Calculated properties

r2SCAN+rVV10 with HSE06 band edges run on ordered AlSb₀.₇₅As₀.₂₅ (space group No. 215), interstitial N, alloy with ordered site occupancies (remark: a lower state may be missing) finished: zero phonon line (hole capture at charge -3) = 0.80 eV, relaxation energy (hole capture at charge -3) = 0.03 eV, emission width at 300 K (hole capture at charge -3) = 0.10 eV
HSE06 run on luzonite-type Ga₀.₇₅Al₀.₂₅As, Pb incorporated on the Ga sublattice, alloy with ordered site occupancies (remark: this method missed its lab check on levels) finished: zero phonon line (hole capture at charge 0) = 1.35 eV, relaxation energy (hole capture at charge 0) = 0.18 eV, mean phonon energy (hole capture at charge 0) = 26 meV, lower bound on the Huang Rhys factor (hole capture at charge 0) = 7.0, classical barrier to nonradiative capture (hole capture at charge 0) = 1.90 eV, emission peak if radiative (hole capture at charge 0) = 1.17 eV
DD-RSH-CAM run on ordered Mg₀.₅Zn₀.₅Se (space group No. 115), Sn incorporated on the Zn sublattice, alloy with ordered site occupancies finished: zero phonon line (electron capture at charge +2) = 1.92 eV, relaxation energy (electron capture at charge +2) = 0.62 eV, mean phonon energy (electron capture at charge +2) = 27 meV, lower bound on the Huang Rhys factor (electron capture at charge +2) = 23.1, classical barrier to nonradiative capture (electron capture at charge +2) = 0.69 eV, emission peak if radiative (electron capture at charge +2) = 1.30 eV
HSE06 run on zinc-blende AlP (space group F-43m), Sr on Al's site (remark: not checked against measurements) finished: zero phonon line (electron capture at charge 0) = 1.32 eV, relaxation energy (electron capture at charge 0) = 0.42 eV, mean phonon energy (electron capture at charge 0) = 34 meV, classical barrier to nonradiative capture (electron capture at charge 0) = 0.48 eV, emission peak if radiative (electron capture at charge 0) = 0.89 eV, emission width at 300 K (electron capture at charge 0) = 0.37 eV